* hexagonal Zr4GeC3 (P63/mmc, no. 194): HSE calculated electronic band gap 0.00 eV
* monoclinic KN2H6I (C2/c, no. 15): r2SCAN+rVV10 effective hole mass parallel to b 1.8 m0, hole mass 14° off the ab-plane normal 8.8 m0, valence-band hole effective mass at an angle of 14° to a 13 m0